{"formula": "tetragonal Al3RhCu2", "sg": "P4/mmm", "xc": "HSE", "theoretical bandgap [eV]": 0.0}